Simulation summary

Q: What does r2SCAN+rVV10 give for monoclinic C14H12ClCoN11 [P21]?
A: The splitting between the top valence band and the next same-spin band is 0.05 eV.

Q: What does DFT-r2SCAN give for tetragonal Ba2NdCu2NbO8 [P4/mmm]?
A: The splitting between the top valence band and the next same-spin band is 0.00 eV.

Q: What does r2SCAN+U give for monoclinic BaMnAlF7 [C2/c]?
A: The splitting between the top valence band and the next same-spin band is 0.00 eV and the absolute energy difference between the majority- and minority-spin VBMs is 0.80 eV.

Task: estimate the DFT-r2SCAN result for monoclinic InGa2CrS6 [C2/c].
Answer: splitting between the top valence band and the next same-spin band 0.00 eV

Task: estimate the r2SCAN+U result for tetragonal CaTi2O4 [I41/a].
Answer: splitting between the top valence band and the next same-spin band 0.00 eV

Q: What does DFT-r2SCAN give for monoclinic Ba3RuO6 [P21/c]?
A: The splitting between the top valence band and the next same-spin band is 0.00 eV.

Task: estimate the r2SCAN+U result for monoclinic MnBO3 [P21/m].
Answer: splitting between the top valence band and the next same-spin band 0.00 eV

Task: estimate the r2SCAN+rVV10 result for FrGdTe4 [P4/nbm].
Answer: splitting between the top valence band and the next same-spin band 0.64 eV